DFT results

With r²SCAN+rVV10, we obtain for CuAuGa₂Te₄ (I-42m) a ΔH_f of -0.26 eV atom⁻¹.

Calculations on C16H24Cl4CuN2 (C2) with r²SCAN+rVV10 shifted to the HSE06 gap yield a n at 589 nm along the indicatrix axis 25° from the crystallographic c axis of 1.67, a refractive index for 589 nm light polarised parallel to the b-axis of 1.71 and a principal refractive index at 589 nm (19° from a) of 1.74.

Calculations on CaZn₂Ga₄ (C2/m) with DFT-r2SCAN yield a d_NN(Zn–Zn) of 2.42 Å, a d_NN(Ga–Ga) of 2.54 Å and a minimum calcium–gallium bond distance d_min of 3.14 Å.

With DFT-r2SCAN, we obtain for HfTa₂B₄ (Immm) an abs. cross section per particle volume (small sphere in water, 400–700 nm) of 14 μm²/μm³ and an abs. cross section per particle volume (small sphere in water, 700–1350 nm) of 4.8 μm²/μm³.

With DFT-r2SCAN, we obtain for LaZrNi₂P₂ (P-3m1) a ρλ along the worst axis of 23.4 ×10⁻¹⁶ Ω m².

Calculations on Sc₃RuIr₂ (P-3m1) with DFT-r2SCAN yield a scandium 3d density of states at the Fermi energy per eV per scandium atom of 0.32, a ruthenium 4d density of states at the Fermi energy per eV per ruthenium atom of 0.31 and an iridium 5d density of states at the Fermi energy per eV per iridium atom of 0.17.

Calculations on Mg₄Pt₂Zn (R-3m) with DFT-r2SCAN yield a number of 5d electrons per platinum atom in filled states of 9.5, a centre of gravity of the occupied Pt 5d states with respect to the Fermi energy of -3.37 eV, a number of 3d electrons per zinc atom in filled states of 10 and a centre of gravity of the occupied Zn 3d states with respect to the Fermi energy of -7.63 eV.

Calculations on CsLiYBr₅ (C2/c) with r²SCAN+rVV10 yield a volume of 35.5 Å³ per atom.

With DFT-r2SCAN, we obtain for HfGaSn (Cmcm) a magnitude of e²qQ/h at the Ga site of 27.1 MHz, a frequency of the uppermost Ga NQR line of 14.4 MHz, a principal EFG component V_zz at the Sn site of -11.9 ×10²¹ V/m² and a (V_xx − V_yy)/V_zz at the Sn site of 0.28.

Calculations on SrGa (Cmcm) with DFT-r2SCAN yield a number of 4s electrons per gallium atom in filled states of 1.4, a centre of gravity of the occupied Ga 4s states with respect to the Fermi energy of -5.84 eV, a number of 4p electrons per gallium atom in filled states of 2.9 and a centre of gravity of the occupied Ga 4p states with respect to the Fermi energy of -1.43 eV.

Calculations on ordered Hf₀.₂₅Ti₀.₇₅As₀.₅P₀.₅ (P3m1) with DFT-r2SCAN yield a shear modulus of elasticity of 90.1 GPa, a modulus of elasticity of 222 GPa, a Poisson's ratio ν of 0.23, a density of 6.57 g/cc, a bulk modulus B of 137 GPa and an A^U of 0.51.

With DFT-r2SCAN, we obtain for CaMg2Ga4 (C2/c) an unscreened Drude ħω_p of 4.01 eV, a lowest bare plasma energy over all polarisations of 3.28 eV, an energy of the lowest plasmon mode of 12.96 eV, a −ε′/ε″ (633 nm) of 0.09, a total solar absorptance of an opaque surface of 38 % and a light transmittance τ_v of a 10 nm layer of 20 %.

Calculations on Y₆AsP₂Te₃ (C2/m) with r²SCAN+rVV10 yield a volume of 26.0 Å³ per atom.

With DFT-r2SCAN, we obtain for ScHfZrIn (P4/nmm) a ΔH_f of -0.24 eV atom⁻¹.

Calculations on Y₄Si₃S₁₂ (R3c) with r²SCAN shifted to the HSE06 gap yield a real part of the refractive index at 589 nm with the electric field perpendicular to c of 2.60 and a refractive index n in the crystallographic c direction at λ = 589 nm of 2.61.

Calculations on AuBS₂ (C2/c) with r²SCAN+rVV10 yield a volume of 20.7 Å³ per atom.

With r²SCAN+rVV10, we obtain for CdGa2I6 (R3) an occupied I 5p band center relative to the valence band maximum of -1.95 eV.

With r²SCAN+rVV10, we obtain for ZrMo₂O₈ (C2/m) a hole effective mass at 16° from the c* axis of 1.9 m₀, a m_h* (16° from a) of 4.1 m₀ and a hole effective mass along the b axis of 4.5 m₀.

With DFT-r2SCAN, we obtain for Sc₂NH₂ (P-3m1) an unscreened Drude ħω_p of 3.89 eV, a lowest bare plasma energy over all polarisations of 3.73 eV, an energy of the lowest plasmon mode of 1.11 eV, an onset of interband transitions of 1.11 eV, a spectral width of the transmission window above the plasmon of 0.00 eV and a total solar absorptance of an opaque surface of 63 %.

Calculations on Ba3Hf2TiO9 (P-3m1) with DFT-HSE06 yield a theoretical E_g of 4.21 eV.

With DFT-r2SCAN, we obtain for La₂Mg₆Ag (C2/m) a principal EFG component V_zz at the La site of -5.73 ×10²¹ V/m², a (V_xx − V_yy)/V_zz at the La site of 0.47, a magnitude of e²qQ/h at the La site of 28.5 MHz, a frequency of the uppermost La NQR line of 5.98 MHz, a principal EFG component V_zz at the Ag site of -5.97 ×10²¹ V/m² and a (V_xx − V_yy)/V_zz at the Ag site of 0.39.

With DFT-r2SCAN, we obtain for Co₃NiRh₄ (I4/mmm) an imaginary part of the interband dielectric function at 0.5 eV of 70, an imaginary part of the interband dielectric function at 0.75 eV of 51, an imaginary part of the interband dielectric function at 1 eV of 43, an imaginary part of the interband dielectric function at 1.25 eV of 38, an imaginary part of the interband dielectric function at 1.5 eV of 35 and an imaginary part of the interband dielectric function at 2 eV of 28.

With DFT-r2SCAN, we obtain for Au₃Ga (Imm2) a ρλ along the worst axis of 11.7 ×10⁻¹⁶ Ω m².

Calculations on Ba2Pd4AuSn3 (P-4m2) with DFT-r2SCAN yield an ε_1 at 633 nm of -5.9 and an imaginary part of the dielectric function at 633 nm of 9.7.

Calculations on Ho₂Zn₁₇ (R-3m) with DFT-r2SCAN yield a holmium 5d density of states at the Fermi energy per eV per holmium atom of 0.65 and a zinc 3d density of states at the Fermi energy per eV per zinc atom of 0.006.

With DFT-r2SCAN, we obtain for MgZr5N6 (C2/m) a number of 4d electrons per zirconium atom in filled states of 2.4, a centre of gravity of the occupied Zr 4d states with respect to the Fermi energy of -4.24 eV, a number of 2p electrons per nitrogen atom in filled states of 4.2 and a centre of gravity of the occupied N 2p states with respect to the Fermi energy of -4.87 eV.

With r²SCAN+rVV10, we obtain for C₁₂H₁₆N₂OS (P-1) a conduction-band density-of-states effective mass of 4.8 m₀, a N_C (300 K) of 2.7e+20 cm⁻³, an energy distance from the lowest conduction band to the next of 0.18 eV, a m_h* of 40 m₀, a hole DOS mass m_dh of 16 m₀ and a N_v at 300 K of 1.6e+21 cm⁻³.

With DFT-r2SCAN, we obtain for MgAl₅ (Amm2) a volume of 16.9 Å³ per atom.

With DFT-HSE06, we obtain for C₆H₈N₂S₄ (P2₁/c) a theoretical min. direct gap of 3.77 eV and a theoretical E_gap with SO coupling of 3.53 eV.

Calculations on Mo2Rh9Pd (P4/mmm) with DFT-r2SCAN yield a spectral reflectance R(λ) at 450 nm of 74 %, a spectral reflectance R(λ) at 550 nm of 74 %, a spectral reflectance R(λ) at 633 nm of 76 % and a spectral reflectance R(λ) at 650 nm of 76 %.

With r²SCAN+rVV10, we obtain for C₆H₁₀Ag₂I₂N₂S₂ (P-1) an average QTAIM charge of Ag of 0.37 e, an average QTAIM charge of C of 0.31 e, an average QTAIM charge of N of -1.26 e, an average QTAIM charge of H of 0.07 e, an average QTAIM charge of S of 0.05 e and an average QTAIM charge of I of -0.44 e.

Calculations on Mg₂IrZn₂ (C2/c) with DFT-r2SCAN yield an iridium 5d density of states at the Fermi energy per eV per iridium atom of 0.65 and a zinc 3d density of states at the Fermi energy per eV per zinc atom of 0.008.